According to GGA-PBEsol, ordered Sn0.75Si0.25O2 in P3 has an effective mass of electrons of 0.48 m_e.
At the DFT-LDA level, Sb6SeSn3Te11 in Cm (remark: doubtful: the gap is so narrow that the bands may be inverted) shows an effective mass of electrons of 0.13 m_e.
According to r²SCAN+rVV10, La2CoAlO6 in R-3 has an effective mass of electrons of 1.28 m_e.
According to r²SCAN+D3(BJ), InGaAl2Se6 in Cm has an effective mass of electrons of 0.21 m_e.
At the OFR2 level, K2Rb3AuO2Te in Pmm2 (remark: doubtful) shows an effective mass of electrons of 0.98 m_e.
At the GGA-PBEsol level, ordered CuAlSeTe0.5S0.5 in P1 shows an effective mass of electrons of 0.15 m_e.
At the GGA-PBEsol level, Mg3S2Te in Cm shows an effective mass of electrons of 0.23 m_e.
According to GGA-PBEsol, Ga2N7Sc5 in C2/m has an effective mass of electrons of 0.40 m_e.
At the DFT-LDA level, a freestanding sheet of BrOSc in Pmmn (1L) shows an effective mass of electrons of 1.01 m_e.
At the r²SCAN level, AsB5P2Sb2 in R3m shows an effective mass of electrons of 0.30 m_e.
At the GGA-PBEsol level, AgCl6CoRb2 in P-3m1 shows an effective mass of electrons of 1.74 m_e.
At the PBEsol+D3(BJ) level, ClHORb2 in P21/m shows an effective mass of electrons of 0.43 m_e.
According to GGA-PBEsol, Li3O4P in I-42m has an effective mass of electrons of 0.61 m_e.
According to LAK, Na2LiRhH6 in Fm-3m has an effective mass of electrons of 0.74 m_e.
At the r²SCAN+rVV10 level, AtNTh in P4/nmm shows an effective mass of electrons of 0.76 m_e.
At the DFT-LDA level, ordered SnS1.2Se0.8 in C2/m (remark: doubtful: the k-points may have missed a band edge, or a crossing of bands) shows an effective mass of electrons of 0.38 m_e.
According to rVV10, a sheet of AgC4N3 in Ima2 (1 layer) has an effective mass of electrons of 2.58 m_e.
According to r²SCAN, Cu2LiS4Ta in P-42m has an effective mass of electrons of 1.09 m_e.
According to HISS, NNbO3Zr in P21 (remark: doubtful) has an effective mass of electrons of 2.56 m_e.
At the rVV10 level, a sheet of MnS2O6F2 in P-3 (2 layers) (remark: doubtful) shows an effective mass of electrons of 7.25 m_e.
At the r²SCAN+D3(BJ) level, LiNaO4Se in I-4 shows an effective mass of electrons of 0.64 m_e.
According to mBJ, ordered Ba0.5Ca0.5Y2O4 in F-43m has an effective mass of electrons of 0.87 m_e.
At the GGA-PBEsol level, I4K2Te in I4/mmm shows an effective mass of electrons of 0.42 m_e.
At the r²SCAN level, Sb2GeO5 in Cmc21 shows an effective mass of electrons of 0.86 m_e.
At the GGA-PBEsol level, BiCa4O14Sb3 in C2/m shows an effective mass of electrons of 0.33 m_e.
At the rVV10 level, ISi2Te2 in P-1 shows an effective mass of electrons of 0.58 m_e.
At the PBEsol+D3 level, AgAs2Au2K3 in C2/m shows an effective mass of electrons of 0.16 m_e.
At the rev-vdW-DF2 level, a sheet of Hf2ZrSnS8 in Pm (2 layers) shows an effective mass of electrons of 0.31 m_e.
According to GGA-PBEsol, Br3ClFr3K in Amm2 has an effective mass of electrons of 0.34 m_e.
At the r²SCAN level, RbK3C4O4 in Amm2 shows an effective mass of electrons of 0.66 m_e.
According to GGA-PBEsol, AlIrLiTa in F-43m has an effective mass of electrons of 0.32 m_e.
At the TPSS level, IrPTe in Pmn21 shows an effective mass of electrons of 0.48 m_e.